Computed values

According to r2SCAN meta-GGA, interstitial fluorine at an a-type threading edge dislocation (TED) in GaN (P6<sub>3</sub>mc, hexagonal) (Burgers vector 1/3⟨11-20⟩, line along [0001], glide plane (1-100), core structure: 8 ring, one defect per 10.4 Å of line) has a d<sub>min</sub>(F–X) in bulk, X = any neighboring atom, charge state -1 of 1.97 Å and a Löwdin atomic charge on F in the bulk (q = -1) of -0.44 e.